Relaxed structures from a DFT study of SiHMe3 adsorbed on fluorinated wurtzite ZnO(10-10), with 11.9 F per nm²

They can include metastable forms and reference structures, such as a clean host or a free molecule. Learned potentials proposed many of the starting structures, and made any amorphous part.

A slab (C3F32H10O48SiZn64), relaxed in r2SCAN+rVV10 with the first 72 atoms held:
158
Lattice="12.9027 0 0 0 10.3924 0 0 0 34" pbc="T T F"
F 0.228 5.084 5
F 6.679 5.086 5.002
F 0.231 10.291 5
F 6.679 10.28 5.001
F 3.348 4.795 5.56
F 9.8 4.792 5.567
F 3.35 9.99 5.565
F 9.803 9.985 5.575
Zn 5.143 0.086 6.165
Zn 11.598 0.092 6.163
Zn 5.142 5.278 6.165
Zn 11.596 5.282 6.166
Zn 1.609 5.006 6.352
Zn 8.059 5.004 6.354
Zn 1.609 10.204 6.354
Zn 8.057 10.197 6.355
O 4.894 1.881 6.752
O 11.345 1.885 6.753
O 4.891 7.072 6.755
O 11.343 7.074 6.755
F 1.657 1.815 6.924
F 8.106 1.809 6.923
F 1.655 7.01 6.924
F 8.105 7.008 6.924
Zn 6.365 2.623 7.646
Zn 12.816 2.628 7.646
O 0.067 4.546 7.565
O 6.515 4.541 7.564
Zn 6.362 7.818 7.645
Zn 12.815 7.821 7.645
O 0.065 9.74 7.562
O 6.511 9.736 7.564
Zn 3.394 2.386 7.68
Zn 9.843 2.387 7.68
Zn 3.392 7.582 7.68
Zn 9.842 7.583 7.68
F 2.96 4.326 7.984
F 9.396 4.321 7.989
F 2.952 9.521 7.987
F 9.393 9.515 7.994
Zn 0.012 5.168 9.414
Zn 6.463 5.165 9.413
Zn 0.011 10.362 9.412
Zn 6.462 10.361 9.413
O 0.015 1.943 9.505
O 6.466 1.941 9.506
O 0.015 7.141 9.506
O 6.466 7.138 9.506
O 3.229 1.921 9.574
O 9.68 1.92 9.573
O 3.228 7.118 9.574
O 9.68 7.115 9.574
Zn 3.212 5.186 9.766
Zn 9.664 5.185 9.766
Zn 3.213 10.382 9.767
Zn 9.664 10.382 9.767
Zn 1.595 2.583 10.441
Zn 4.875 2.57 10.447
Zn 8.046 2.583 10.441
Zn 11.327 2.569 10.447
Zn 1.595 7.781 10.441
Zn 4.876 7.765 10.447
Zn 8.047 7.78 10.441
Zn 11.326 7.766 10.447
O 1.552 4.545 10.519
O 4.884 4.542 10.481
O 8.002 4.544 10.52
O 11.336 4.541 10.481
O 1.551 9.742 10.519
O 4.884 9.737 10.481
O 8.002 9.741 10.52
O 11.336 9.738 10.481
O 1.551 1.972 12.309
O 4.894 1.952 12.34
O 8.001 1.952 12.305
O 11.347 1.953 12.343
Zn 4.907 5.182 12.347
Zn 11.356 5.182 12.344
O 1.554 7.164 12.312
O 4.897 7.155 12.349
O 7.997 7.152 12.316
O 11.339 7.156 12.35
Zn 4.917 10.368 12.346
Zn 11.345 10.368 12.349
Zn 1.563 0.01 12.361
Zn 1.568 5.202 12.376
Zn 8.018 5.188 12.379
Zn 8.027 10.378 12.383
Zn 3.221 2.617 13.033
Zn 9.665 2.601 13.042
Zn 3.221 7.805 13.05
Zn 9.658 7.775 13.084
O 9.693 4.537 13.201
O 3.234 4.552 13.212
O 3.229 9.746 13.185
O 9.691 9.716 13.218
O 0.007 4.571 13.346
O 6.455 4.554 13.343
O 0.012 9.749 13.323
O 6.464 9.719 13.327
Zn 0.015 2.603 13.41
Zn 6.469 2.582 13.416
Zn 0.016 7.779 13.419
Zn 6.473 7.75 13.456
F 9.407 1.721 14.806
F 2.962 1.803 14.83
F 2.991 6.951 14.842
F 9.372 6.912 14.864
Zn 3.408 4.991 15.109
Zn 9.845 4.987 15.102
Zn 3.369 10.246 15.06
Zn 9.853 10.161 15.12
Zn 12.843 0.083 15.154
O 6.507 1.917 15.247
Zn 6.366 5.226 15.216
Zn 12.794 5.244 15.211
Zn 6.375 10.386 15.184
O 0.09 1.996 15.262
O 6.485 7.147 15.326
O 0.078 7.164 15.273
F 8.112 4.307 15.774
F 1.665 4.465 15.903
F 1.665 9.627 15.862
F 8.121 9.587 15.853
O 4.831 9.758 16.038
O 4.882 4.451 16.065
O 11.316 4.481 16.081
O 11.373 9.778 16.072
Zn 8.068 2.357 16.423
Zn 1.613 2.466 16.483
Zn 1.637 7.63 16.454
Zn 5.135 2.638 16.607
Zn 11.584 2.672 16.635
Zn 8.028 7.579 16.613
Zn 5.092 7.963 16.61
Zn 11.659 7.988 16.648
F 9.805 2.128 17.23
F 3.343 2.214 17.273
F 3.355 7.405 17.283
F 9.876 7.605 17.26
H 7.95 6.01 17.641
F 0.216 2.547 17.824
F 6.688 2.498 17.792
F 0.278 7.765 17.828
F 6.592 8.184 17.811
H 5.713 4.619 18.864
H 9.979 4.477 18.974
H 8.586 3.386 19.102
Si 7.88 5.772 19.169
H 5.475 6.298 19.386
C 9.011 4.324 19.457
C 6.091 5.407 19.517
H 9.554 7.465 19.836
H 7.923 8.16 19.849
C 8.508 7.269 20.073
H 9.193 4.22 20.531
H 5.974 5.065 20.549
H 8.438 7.075 21.147

A slab (C3F32H10O48SiZn64), relaxed in r2SCAN+rVV10 with the first 72 atoms held:
158
Lattice="12.9027 0 0 0 10.3924 0 0 0 34" pbc="T T F"
F 0.228 5.084 5
F 6.679 5.086 5.002
F 0.231 10.291 5
F 6.679 10.28 5.001
F 3.348 4.795 5.56
F 9.8 4.792 5.567
F 3.35 9.99 5.565
F 9.803 9.985 5.575
Zn 5.143 0.086 6.165
Zn 11.598 0.092 6.163
Zn 5.142 5.278 6.165
Zn 11.596 5.282 6.166
Zn 1.609 5.006 6.352
Zn 8.059 5.004 6.354
Zn 1.609 10.204 6.354
Zn 8.057 10.197 6.355
O 4.894 1.881 6.752
O 11.345 1.885 6.753
O 4.891 7.072 6.755
O 11.343 7.074 6.755
F 1.657 1.815 6.924
F 8.106 1.809 6.923
F 1.655 7.01 6.924
F 8.105 7.008 6.924
Zn 6.365 2.623 7.646
Zn 12.816 2.628 7.646
O 0.067 4.546 7.565
O 6.515 4.541 7.564
Zn 6.362 7.818 7.645
Zn 12.815 7.821 7.645
O 0.065 9.74 7.562
O 6.511 9.736 7.564
Zn 3.394 2.386 7.68
Zn 9.843 2.387 7.68
Zn 3.392 7.582 7.68
Zn 9.842 7.583 7.68
F 2.96 4.326 7.984
F 9.396 4.321 7.989
F 2.952 9.521 7.987
F 9.393 9.515 7.994
Zn 0.012 5.168 9.414
Zn 6.463 5.165 9.413
Zn 0.011 10.362 9.412
Zn 6.462 10.361 9.413
O 0.015 1.943 9.505
O 6.466 1.941 9.506
O 0.015 7.141 9.506
O 6.466 7.138 9.506
O 3.229 1.921 9.574
O 9.68 1.92 9.573
O 3.228 7.118 9.574
O 9.68 7.115 9.574
Zn 3.212 5.186 9.766
Zn 9.664 5.185 9.766
Zn 3.213 10.382 9.767
Zn 9.664 10.382 9.767
Zn 1.595 2.583 10.441
Zn 4.875 2.57 10.447
Zn 8.046 2.583 10.441
Zn 11.327 2.569 10.447
Zn 1.595 7.781 10.441
Zn 4.876 7.765 10.447
Zn 8.047 7.78 10.441
Zn 11.326 7.766 10.447
O 1.552 4.545 10.519
O 4.884 4.542 10.481
O 8.002 4.544 10.52
O 11.336 4.541 10.481
O 1.551 9.742 10.519
O 4.884 9.737 10.481
O 8.002 9.741 10.52
O 11.336 9.738 10.481
O 1.551 1.972 12.309
O 4.894 1.952 12.34
O 8.001 1.952 12.305
O 11.347 1.953 12.343
Zn 4.907 5.181 12.347
Zn 11.356 5.182 12.344
O 1.554 7.163 12.312
O 4.897 7.154 12.349
O 7.997 7.152 12.316
O 11.339 7.156 12.349
Zn 4.917 10.368 12.346
Zn 11.345 10.367 12.349
Zn 1.563 0.01 12.361
Zn 1.568 5.201 12.376
Zn 8.018 5.188 12.379
Zn 8.027 10.378 12.383
Zn 3.221 2.617 13.033
Zn 9.665 2.601 13.041
Zn 3.221 7.805 13.05
Zn 9.658 7.775 13.084
O 9.693 4.537 13.2
O 3.234 4.551 13.212
O 3.229 9.746 13.185
O 9.691 9.715 13.219
O 0.008 4.571 13.346
O 6.455 4.553 13.343
O 0.012 9.749 13.323
O 6.464 9.72 13.327
Zn 0.015 2.602 13.41
Zn 6.469 2.581 13.417
Zn 0.017 7.779 13.418
Zn 6.473 7.751 13.456
F 9.405 1.72 14.805
F 2.961 1.801 14.83
F 2.99 6.951 14.841
F 9.372 6.911 14.863
Zn 3.409 4.991 15.109
Zn 9.846 4.987 15.101
Zn 3.37 10.245 15.061
Zn 9.852 10.161 15.12
Zn 12.843 0.083 15.153
O 6.506 1.917 15.247
Zn 6.368 5.227 15.215
Zn 12.794 5.243 15.211
Zn 6.375 10.385 15.185
O 0.09 1.996 15.262
O 6.486 7.147 15.325
O 0.077 7.163 15.272
F 8.113 4.306 15.774
F 1.666 4.465 15.903
F 1.665 9.626 15.862
F 8.121 9.587 15.855
O 4.831 9.755 16.039
O 4.883 4.454 16.065
O 11.316 4.479 16.081
O 11.373 9.779 16.071
Zn 8.069 2.357 16.422
Zn 1.614 2.466 16.483
Zn 1.637 7.629 16.454
Zn 5.137 2.641 16.608
Zn 11.585 2.671 16.636
Zn 8.028 7.578 16.614
Zn 5.092 7.96 16.61
Zn 11.66 7.988 16.646
F 9.807 2.121 17.227
F 3.345 2.215 17.272
F 3.355 7.403 17.282
F 9.876 7.604 17.258
H 7.949 6.008 17.644
F 0.217 2.547 17.823
F 6.692 2.5 17.792
F 0.278 7.765 17.828
F 6.59 8.177 17.814
H 5.776 4.549 18.939
H 10.032 4.518 18.938
H 8.665 3.398 19.087
Si 7.913 5.771 19.174
C 9.076 4.344 19.438
H 5.496 6.241 19.4
C 6.138 5.372 19.556
H 9.565 7.496 19.824
H 7.921 8.159 19.854
C 8.525 7.279 20.07
H 9.279 4.239 20.508
H 6.044 5.067 20.602
H 8.469 7.083 21.145

A slab (C3F32H10O48SiZn64), relaxed in r2SCAN+rVV10 with the first 72 atoms held:
158
Lattice="12.9027 0 0 0 10.3924 0 0 0 34" pbc="T T F"
F 0.228 5.084 5
F 6.679 5.086 5.002
F 0.231 10.291 5
F 6.679 10.28 5.001
F 3.348 4.795 5.56
F 9.8 4.792 5.567
F 3.35 9.99 5.565
F 9.803 9.985 5.575
Zn 5.143 0.086 6.165
Zn 11.598 0.092 6.163
Zn 5.142 5.278 6.165
Zn 11.596 5.282 6.166
Zn 1.609 5.006 6.352
Zn 8.059 5.004 6.354
Zn 1.609 10.204 6.354
Zn 8.057 10.197 6.355
O 4.894 1.881 6.752
O 11.345 1.885 6.753
O 4.891 7.072 6.755
O 11.343 7.074 6.755
F 1.657 1.815 6.924
F 8.106 1.809 6.923
F 1.655 7.01 6.924
F 8.105 7.008 6.924
Zn 6.365 2.623 7.646
Zn 12.816 2.628 7.646
O 0.067 4.546 7.565
O 6.515 4.541 7.564
Zn 6.362 7.818 7.645
Zn 12.815 7.821 7.645
O 0.065 9.74 7.562
O 6.511 9.736 7.564
Zn 3.394 2.386 7.68
Zn 9.843 2.387 7.68
Zn 3.392 7.582 7.68
Zn 9.842 7.583 7.68
F 2.96 4.326 7.984
F 9.396 4.321 7.989
F 2.952 9.521 7.987
F 9.393 9.515 7.994
Zn 0.012 5.168 9.414
Zn 6.463 5.165 9.413
Zn 0.011 10.362 9.412
Zn 6.462 10.361 9.413
O 0.015 1.943 9.505
O 6.466 1.941 9.506
O 0.015 7.141 9.506
O 6.466 7.138 9.506
O 3.229 1.921 9.574
O 9.68 1.92 9.573
O 3.228 7.118 9.574
O 9.68 7.115 9.574
Zn 3.212 5.186 9.766
Zn 9.664 5.185 9.766
Zn 3.213 10.382 9.767
Zn 9.664 10.382 9.767
Zn 1.595 2.583 10.441
Zn 4.875 2.57 10.447
Zn 8.046 2.583 10.441
Zn 11.327 2.569 10.447
Zn 1.595 7.781 10.441
Zn 4.876 7.765 10.447
Zn 8.047 7.78 10.441
Zn 11.326 7.766 10.447
O 1.552 4.545 10.519
O 4.884 4.542 10.481
O 8.002 4.544 10.52
O 11.336 4.541 10.481
O 1.551 9.742 10.519
O 4.884 9.737 10.481
O 8.002 9.741 10.52
O 11.336 9.738 10.481
O 1.62 1.952 12.288
O 4.914 1.951 12.313
O 8.028 1.965 12.318
Zn 4.877 5.169 12.348
Zn 11.345 5.175 12.343
O 1.544 7.145 12.306
O 4.878 7.145 12.342
O 11.325 7.146 12.342
O 8.005 7.155 12.314
Zn 4.89 10.376 12.348
Zn 8.006 0.001 12.375
O 11.361 1.961 12.357
Zn 1.553 5.184 12.38
Zn 8.014 5.19 12.375
Zn 1.555 10.388 12.384
Zn 11.357 10.371 12.351
Zn 3.203 7.807 13.046
Zn 3.249 2.579 13.096
Zn 9.684 2.571 13.103
Zn 9.661 7.827 13.053
O 3.211 4.529 13.224
O 9.684 4.525 13.222
O 3.225 9.742 13.224
O 9.678 9.764 13.222
O 6.447 4.553 13.327
O 6.449 9.736 13.331
O 12.901 9.735 13.332
Zn 0.07 2.562 13.39
Zn 6.465 2.579 13.393
O 12.887 4.537 13.356
Zn 0.008 7.779 13.411
Zn 6.455 7.768 13.411
F 2.963 6.962 14.834
F 9.406 6.978 14.845
F 3.527 1.79 14.89
F 9.426 1.791 14.935
O 0.512 1.844 15.096
Zn 3.348 5.009 15.111
Zn 9.808 5.008 15.08
Zn 3.368 10.184 15.122
Zn 9.85 10.231 15.12
Zn 6.324 0.022 15.184
Zn 12.821 0.072 15.219
O 6.485 1.94 15.228
Zn 6.305 5.234 15.179
Zn 12.77 5.192 15.198
O 0.054 7.12 15.24
O 6.497 7.151 15.267
F 8.072 4.436 15.847
F 1.675 9.55 15.907
F 8.107 9.642 15.885
F 1.619 4.529 15.974
O 11.345 9.656 16.022
O 4.832 4.491 16.061
O 4.861 9.669 16.087
O 11.24 4.738 16.214
Zn 8.034 7.652 16.449
Zn 7.901 2.456 16.468
Zn 4.96 2.638 16.522
Zn 1.587 7.575 16.461
Zn 1.479 2.514 16.551
Zn 11.568 7.843 16.563
Zn 5.107 7.874 16.652
F 3.324 7.358 17.28
F 9.769 7.482 17.283
F 3.176 2.313 17.35
F 9.518 2.43 17.487
Zn 11.178 3.436 17.563
F 6.459 2.489 17.787
F 0.015 2.696 17.831
F 0.169 7.614 17.806
F 6.66 7.713 17.828
H 8.727 5.413 18.033
H 7.858 4.176 18.963
C 8.465 5.08 19.038
H 10.986 3.953 19.211
H 11.251 6.87 19.448
H 7.852 5.869 19.483
Si 10 4.822 20.043
C 10.956 6.375 20.374
H 10.338 7.076 20.942
H 11.861 6.175 20.951
H 9.239 2.83 21.286
C 9.709 3.778 21.552
H 10.637 3.568 22.086
H 9.037 4.303 22.237

A slab (C3F32H10O48SiZn64), relaxed in r2SCAN+rVV10 with the first 72 atoms held:
158
Lattice="12.9027 0 0 0 10.3924 0 0 0 34" pbc="T T F"
F 0.228 5.084 5
F 6.679 5.086 5.002
F 0.231 10.291 5
F 6.679 10.28 5.001
F 3.348 4.795 5.56
F 9.8 4.792 5.567
F 3.35 9.99 5.565
F 9.803 9.985 5.575
Zn 5.143 0.086 6.165
Zn 11.598 0.092 6.163
Zn 5.142 5.278 6.165
Zn 11.596 5.282 6.166
Zn 1.609 5.006 6.352
Zn 8.059 5.004 6.354
Zn 1.609 10.204 6.354
Zn 8.057 10.197 6.355
O 4.894 1.881 6.752
O 11.345 1.885 6.753
O 4.891 7.072 6.755
O 11.343 7.074 6.755
F 1.657 1.815 6.924
F 8.106 1.809 6.923
F 1.655 7.01 6.924
F 8.105 7.008 6.924
Zn 6.365 2.623 7.646
Zn 12.816 2.628 7.646
O 0.067 4.546 7.565
O 6.515 4.541 7.564
Zn 6.362 7.818 7.645
Zn 12.815 7.821 7.645
O 0.065 9.74 7.562
O 6.511 9.736 7.564
Zn 3.394 2.386 7.68
Zn 9.843 2.387 7.68
Zn 3.392 7.582 7.68
Zn 9.842 7.583 7.68
F 2.96 4.326 7.984
F 9.396 4.321 7.989
F 2.952 9.521 7.987
F 9.393 9.515 7.994
Zn 0.012 5.168 9.414
Zn 6.463 5.165 9.413
Zn 0.011 10.362 9.412
Zn 6.462 10.361 9.413
O 0.015 1.943 9.505
O 6.466 1.941 9.506
O 0.015 7.141 9.506
O 6.466 7.138 9.506
O 3.229 1.921 9.574
O 9.68 1.92 9.573
O 3.228 7.118 9.574
O 9.68 7.115 9.574
Zn 3.212 5.186 9.766
Zn 9.664 5.185 9.766
Zn 3.213 10.382 9.767
Zn 9.664 10.382 9.767
Zn 1.595 2.583 10.441
Zn 4.875 2.57 10.447
Zn 8.046 2.583 10.441
Zn 11.327 2.569 10.447
Zn 1.595 7.781 10.441
Zn 4.876 7.765 10.447
Zn 8.047 7.78 10.441
Zn 11.326 7.766 10.447
O 1.552 4.545 10.519
O 4.884 4.542 10.481
O 8.002 4.544 10.52
O 11.336 4.541 10.481
O 1.551 9.742 10.519
O 4.884 9.737 10.481
O 8.002 9.741 10.52
O 11.336 9.738 10.481
O 1.546 1.956 12.316
O 4.887 1.96 12.35
O 8.005 1.967 12.312
O 11.348 1.958 12.348
Zn 4.894 5.171 12.349
Zn 11.367 5.172 12.346
O 1.549 7.149 12.305
O 4.895 7.149 12.343
O 11.344 7.148 12.34
O 8.001 7.168 12.309
Zn 4.905 10.378 12.344
Zn 11.357 10.378 12.347
Zn 8.018 0.005 12.377
Zn 1.576 5.182 12.382
Zn 8.014 5.206 12.361
Zn 1.566 10.385 12.379
Zn 9.671 2.609 13.05
Zn 3.214 7.797 13.041
Zn 9.672 7.813 13.033
Zn 3.206 2.579 13.084
O 3.239 4.519 13.219
O 9.68 4.55 13.185
O 3.241 9.733 13.2
O 9.685 9.748 13.212
O 0.013 4.523 13.326
O 6.463 4.553 13.324
O 0.003 9.749 13.342
O 6.458 9.767 13.348
Zn 6.467 2.583 13.419
Zn 0.017 7.777 13.416
Zn 6.466 7.798 13.41
Zn 0.021 2.554 13.456
F 9.441 1.755 14.841
F 2.953 6.917 14.805
F 9.412 6.998 14.83
F 2.919 1.715 14.863
Zn 3.4 4.965 15.12
Zn 9.82 5.05 15.06
Zn 3.393 10.183 15.101
Zn 9.859 10.187 15.109
Zn 6.341 0.047 15.212
Zn 12.818 0.03 15.214
Zn 12.825 5.189 15.184
Zn 6.391 5.279 15.153
O 0.054 7.113 15.246
O 0.033 1.951 15.325
O 6.527 1.967 15.273
O 6.54 7.192 15.262
F 1.661 9.502 15.773
F 1.669 4.391 15.854
F 8.116 4.43 15.862
F 8.116 9.662 15.904
O 11.282 4.56 16.038
O 4.921 4.583 16.072
O 11.333 9.648 16.064
O 4.863 9.676 16.082
Zn 1.616 7.553 16.422
Zn 8.087 2.433 16.454
Zn 8.063 7.663 16.483
Zn 1.576 2.382 16.613
Zn 5.207 2.792 16.646
Zn 11.542 2.765 16.609
Zn 11.586 7.836 16.607
Zn 5.132 7.867 16.636
F 3.354 7.319 17.228
F 9.805 2.207 17.282
F 3.424 2.408 17.259
F 9.794 7.411 17.272
H 1.495 0.813 17.64
F 6.728 2.57 17.828
F 0.138 2.983 17.812
F 0.237 7.695 17.791
F 6.667 7.744 17.824
H 3.559 9.701 18.949
H 12.201 9.771 18.907
H 2.183 8.59 19.09
Si 1.447 0.575 19.17
H 11.936 1.065 19.392
C 2.599 9.533 19.443
C 12.569 0.188 19.538
H 3.105 2.289 19.828
H 1.465 2.963 19.853
C 2.063 2.079 20.07
H 2.794 9.429 20.514
H 12.466 10.261 20.579
H 2.001 1.882 21.145
